DFT results

[r²SCAN, with faces that a learned potential relaxed and DFT didn't] NdZrSb (I4/mmm): formation energy of a 5 nm nanoparticle from MLIP-relaxed slabs (no DFT relaxation) = -0.669 eV per atom
[DFT-r2SCAN] Lu2Se3 (Fddd): shear modulus μ = 33 GPa, E = 80 GPa
[DFT-r2SCAN] NbPt (Pmma), (001) surface: specific surface energy = 2.13 J m-2
[r²SCAN0] Mg8TaO3(SO4)7F (No. 8): volume = 11.2 A^3/atom
[DFT-r2SCAN] Hf2BN (No. 166), (0001) slab: workfunction = 4.73 eV
[DFT-r2SCAN] PaSi4N7 (No. 216): volume = 12.5 A^3/atom
[r²SCAN+rVV10] BaIr4Bi12 intermetallic (No. 204): density = 12.10 g/cm3, energy relative to competing phases = -4 meV atom⁻¹, atomization energy per atom = 3.91 eV per atom
[DFT-r2SCAN] SrCa2O3 (I4/mmm): formation enthalpy = -3.10 eV per atom